Simulation summary

harmonic transition-state theory on RPBE//rev-vdW-DF2 predicts that the reaction Cu(CF3C(O)CC(CF3)O)(cod)* → Cu(cod)* + CF3C(O)CC(CF3)O* on Cu(111) (cod: 1,5-cyclooctadiene) (remark: a lower minimum than the products' lies just after the saddle; no saddle, as the path falls straight to the products) has a log10 of the reverse reaction rate per site in s⁻¹ at unit coverages and 300 °C of 7.4.
harmonic transition-state theory on rev-vdW-DF2 gives the reaction CH3CH2I* → CH3CHI* + H* on Mo(110) precovered with 10.7 O per nm² (1.12 nm² cell) (remark: this method missed its lab check on clean surfaces' barriers; the layer rearranges into a higher form than its reference, and a lower one may exist; an adsorbed state may be short-lived; the layer rearranges into a lower form than its reference; the layer has a lower arrangement that the search missed; further bonds break past the saddle) a log10 of the reverse reaction rate per site in s⁻¹ at unit coverages and 300 °C of 6.0.
harmonic transition-state theory on r2SCAN+rVV10//rev-vdW-DF2 predicts that the reaction Ta((CH3)3CN)(N(CH3)2)3(NH3)* → Ta((CH3)3CN)(HN(CH3)2)(N(CH3)2)2(NH2)* on N-terminated ε-TaN(10-11) (remark: the same calculation in rev-vdW-DF2 missed its lab check on barriers; further bonds break past the saddle) has a log10 kb(300 °C) in s⁻¹, backward reaction of 0.6.
harmonic transition-state theory on RPBE//rev-vdW-DF2 gives the reaction H2O2* → 2 OH* on Ir(111) precovered with 1.9 hfac per nm² (1.61 nm² cell, hfac: hexafluoroacetylacetonate) (remark: the layer rearranges into a higher form than its reference, and a lower one may exist; the saddle has no imaginary mode on a rigid slab; the saddle is mainly another motion than the bond's breaking) a log10 of the reverse reaction rate per site in s⁻¹ at unit coverages and 300 °C of -5.5.
harmonic transition-state theory on rev-vdW-DF2 predicts that the splitting of surface-bound SiH2I2 into adsorbed SiH2I and one iodine adatom on the silicon-terminated (10-12) face of TaSi2 precovered with 7.9 bromine atoms per square nanometer (surface cell area 1.53 nm²) (remark: this method missed its lab check on clean surfaces' barriers; the surface itself rearranges; the layer rearranges into a higher form than its reference, and a lower one may exist; an adsorbed state may be short-lived; the layer has a lower arrangement that the search missed; may include a further rebuilding of the surface; only an estimate, as no saddle converged) has a log10 of the reverse reaction rate per site in s⁻¹ at unit coverages and 300 °C of -2.7.
harmonic transition-state theory on r2SCAN+rVV10//rev-vdW-DF2 predicts that the elementary step Al(CH3)2Cl* + * → Al(CH3)2* + Cl* on Co(0001) (remark: the same calculation in rev-vdW-DF2 missed its lab check on barriers; it probably has a faster way to split; only an estimate, as no saddle converged; a reactant or product has no intact minimum; further bonds break past the saddle) has a log10 of the reverse reaction rate per site in s⁻¹ at unit coverages and 300 °C of -1.4.
harmonic transition-state theory on RPBE//rev-vdW-DF2 predicts that CH3C* dissociation into CH3* and C* on the Si/Ti-terminated Ti5Si3(0001) surface (remark: the program warned about an electronic state; an adsorbed atom has sunk below the surface; the barrier may be far too high, as the top wasn't joined to the reactant; no saddle, as the path falls straight to the products) has a log10 of the reverse reaction rate per site in s⁻¹ at unit coverages and 300 °C of -22.3.
harmonic transition-state theory on r2SCAN+rVV10//rev-vdW-DF2 predicts that the reaction Ru(cymene)(chd)* + O* → Ru(chd)* + cyclo[C(CH(CH3)2)CHCHC(CH3)(O)CHCH]* on Ru(10-11) (chd: 1,3-cyclohexadiene, cymene: p-cymene) (remark: the same calculation in rev-vdW-DF2 missed its lab check on barriers; an adsorbate's ring lies on the surface, and has nearly left its metal; the path may rise further; only an estimate, as no saddle converged) has a log10 of the reverse reaction rate per site in s⁻¹ at unit coverages and 300 °C of -22.9.